Calculated properties

We ran r2SCAN+rVV10 on WS2 [#194] (2H, relaxed (pure) shear in the (0001)[2-1-10] system) and found that its gap between the layers (at 0% shear strain) is 3.117 Å, its gap between the layers (at 1.4% shear strain) is 3.120 Å, its gap between the layers (at 3.5% shear strain) is 3.135 Å, its gap between the layers (at 5.2% shear strain) is 3.154 Å, its gap between the layers (at 6.1% shear strain) is 3.166 Å and its gap between the layers (at 7% shear strain) is 3.181 Å.
We ran r2SCAN+rVV10 on MoS2 [#194] (2H, relaxed (pure) shear in the (0001)[2-1-10] system) and found that its gap between the layers (at 0% shear strain) is 3.103 Å, its gap between the layers (at 1.4% shear strain) is 3.104 Å, its gap between the layers (at 3.5% shear strain) is 3.118 Å, its gap between the layers (at 5.2% shear strain) is 3.136 Å, its gap between the layers (at 6.1% shear strain) is 3.147 Å and its gap between the layers (at 7% shear strain) is 3.162 Å.
When P [#64] (black phosphorus structure, a < c < b, uniaxial tension along [010], other stresses relaxed) is calculated with r2SCAN+rVV10 (remark: past the first instability in r2SCAN+rVV10), the gap between the layers (at 7.5% tensile strain) is 3.623 Å, the gap between the layers (at 10% tensile strain) is 3.758 Å, the gap between the layers (at 12.5% tensile strain) is 3.894 Å and the gap between the layers (at 15% tensile strain) is 4.030 Å.
We ran r2SCAN+rVV10 on WSe2 [P63/mmc] (2H polytype, in tension along [10-10], other stresses relaxed) and found that its gap between the layers (at 0% tensile strain) is 3.254 Å, its gap between the layers (at 1% tensile strain) is 3.253 Å, its gap between the layers (at 2.5% tensile strain) is 3.251 Å, its gap between the layers (at 5% tensile strain) is 3.242 Å, its gap between the layers (at 7.5% tensile strain) is 3.228 Å and its gap between the layers (at 10% tensile strain) is 3.217 Å.